First-principles data

compound & system & method & remark & result \\
\hline
AlCl₃/β-Ga₂O₃(010) (clean surface) & non-dissociative adsorption, θ = 0.73 nm⁻² & r2SCAN+rVV10 & the surface is metastable, as it has a lower form; at best metastable, as a reacted form is lower in r2SCAN+rVV10 & d_min(Cl_ads-Ga_surf) 2.33 angstrom; d_min(Al_ads-O_surf) 1.82 angstrom; largest Al-Cl bond length change, adsorbed minus free molecule 0.282 angstrom \\
SiH₂Cl₂/GaN(101̄0), clean surface & non-dissociative adsorption, θ = 1.01 nm⁻² & r2SCAN+rVV10 & at best metastable, as a reacted form is lower in r2SCAN+rVV10 & d_min(Cl_ads-Ga_surf) 2.75 angstrom; largest Si-Cl bond length change, adsorbed minus free molecule 0.026 angstrom; largest Si-H bond length change, adsorbed minus free molecule -0.007 angstrom \\
atomic Cl on the (110) surface of GaAs whose topmost Ga and As atoms each carry one OH and one H, respectively & areal density of adsorbates: 0.74 nm⁻² & r2SCAN+rVV10 & a bond of the surface opens & d_min(Cl_ads-Ga_surf) 2.19 angstrom \\
MoO₂Cl₂ adsorbed on OH-terminated amorphous InGaZnO₄ (6.9 OH nm⁻²) & non-dissociative adsorption, θ = 0.86 nm⁻² & r2SCAN+rVV10 & partly dissociated, with a bond stretched by over 18%; one small patch, and a learned potential made the glass; the surface is metastable, as it has a lower form; at best metastable, as a reacted form is lower in r2SCAN+rVV10; a bond of the surface opens & d_min(Cl_ads-Ga_surf) 2.34 angstrom; d_min(Mo_ads-O_surf) 1.91 angstrom; d_min(O_ads-Zn_surf) 2.19 angstrom; shortest O-H···O hydrogen bond length, from surface H to acceptor O 1.68 angstrom; largest Mo-Cl bond length change, adsorbed minus free molecule 0.562 angstrom; largest Mo-O bond length change, adsorbed minus free molecule 0.036 angstrom \\